Simulation summary

When a (010)-oriented surface of orthorhombic TiPdSi (titanium palladium silicide) [Pnma, no. 62] (5.6 Å film) is calculated with hybrid DFT (HSE06), the work function φ is 4.53 eV.